## uncovered Mo(110) vs. NH2/NH-terminated amorphous Si3N4 (4.3 and 4.3 per nm² respectively), initial uptake of tetrakis(dimethylamido)molybdenum after the inhibitor aniline (100 Pa; a full layer wherever it stays), precursor at 10 Pa
transition-state theory on r2SCAN+rVV10 (no better than guessing on published processes) results
remark: this method missed its lab check on sticking probabilities; first steps on ideal surfaces, not a film's selectivity; one patch of a glass that a learned potential made; the reference surface relaxed to a lower form; the slab has a lower form; this approach missed its lab check on selectivity
log10 of the uptake selectivity for Mo(110) over Si3N4 (ratio of rates) at 150 °C: -14.9
log10 of the uptake selectivity for Mo(110) over Si3N4 (ratio of rates) at 250 °C: -12.5
log10 of the uptake selectivity for Mo(110) over Si3N4 (ratio of rates) at 350 °C: -10.9